a single H adatom on Cu(100); RPBE (remark: not checked against measurements); adsorption energy referenced to the isolated gas-phase atom (negative if bound) -2.277 eV
initially bare diamond(100), with symmetric dimers (2×1), after adsorbing 2.0 F per nm², 1.01 nm² cell; HSE06//r²SCAN+rVV10 (remark: r2SCAN+rVV10 missed its lab check on level shifts; r2SCAN+rVV10's magnetism here may be an artefact); ΔE_vac vs. the unmodified surface (referenced to the potential deep in the slab) 0.30 eV
gaseous Hf(NMe2)3(NEtMe), name: tris(dimethylamido)(ethylmethylamido)hafnium; ωB97M-V//ωB97X-D3(BJ) (remark: the ion is at best metastable); Hf 5d character of the excess-electron orbital in the relaxed anion 54 %; Hf 6s character of the excess-electron orbital in the relaxed anion 22 %; N 2p character of the excess-electron orbital in the relaxed anion 4 %; fraction of the relaxed anion's excess-electron orbital outside the occupied free-atom shells 11 %; rms radius of the added electron's orbital at the anion equilibrium geometry 2.2 Å
intermetallic BaNiSn3 (space group I4mm), DFT-r2SCAN optimised crystal structure; PBEsol; mean Fermi velocity vF 6.78 ×10⁵ m/s
hydroxylated monoclinic HfO2(-111), with 2.3 terminal OH and 2.3 bridging OH per nm², reaction O-H* + Si(nPr)(OMe)3 → O-Si(nPr)(OMe)2* + MeOH (first ligand exchange), 1.31 nm² cell; transition-state theory on HSE06-D3(BJ)//r²SCAN+rVV10 (remark: r2SCAN+rVV10 missed its lab check on barriers; a lower path may exist); log10 of the rate coefficient in s⁻¹ for crossing the barrier out of the adsorbed state at 100 °C 5.5; log10 of the rate coefficient in s⁻¹ for crossing the barrier out of the adsorbed state at 200 °C 7.2; log10 of the rate coefficient in s⁻¹ for crossing the barrier out of the adsorbed state at 300 °C 8.2; log10 of the rate coefficient in s⁻¹ for crossing the barrier out of the adsorbed state at 400 °C 9.0
ZrO2 (space group P42/nmc), Cd on Zr's site; DD-RSH-CAM; (-2/0) thermodynamic transition level above the valence band edge 2.15 eV; (-2/0) thermodynamic transition level below the conduction band edge 4.52 eV
otherwise H-terminated 4H-SiC(0001) with bilayer steps, reaction SiCl4(g) → SiCl3* + Cl* (dissociative adsorption; SiCl3 goes to the Si atom and Cl to the C atom) at an atom of a step's edge and a top atom bonded to it (bare C and bare Si), 2.62 nm² slab cell; RPBE//r²SCAN+rVV10 (remark: not checked against measurements); ΔE_ads before reaction (negative if bound) 0.26 eV; reaction energy relative to the separated reactants 0.21 eV
an isolated pair of neutral Y and Sb atoms, lowest electronic state found, head-on collision, by centre-of-mass energy; scalar-relativistic MP2 (remark: not checked against measurements); distance of closest approach at 1 eV 2.106 Å; distance of closest approach at 3 eV 2.021 Å; distance of closest approach at 10 eV 1.809 Å; distance of closest approach at 100 eV 1.229 Å; distance of closest approach at 300 eV 0.950 Å; distance of closest approach at 1000 eV 0.700 Å